Simulation summary

Formula & Case & Functional & Remark & ΔE vs. 0.5 CaTiO$_3$ (perovskite) + 0.5 CaHfO$_3$ (perovskite) [meV per formula unit] \\
\hline
(001) CaTiO$_3$/CaHfO$_3$ perovskite SL & alternating 1 and 1 cation planes, zero stress & DFT-LDA & not checked against measurements & 67.8 \\